| Crystal | Symmetry | Method | Result |
|---|---|---|---|
| bismuth iron gallium oxide Bi2FeGaO6 | P2_1/c, No. 14 | r2SCAN+U | formation energy per atom -1.6 eV per atom |
| KMnPu2Se4 | Cmcm | r2SCAN+rVV10 | magnetization M 0.8 μB/atom |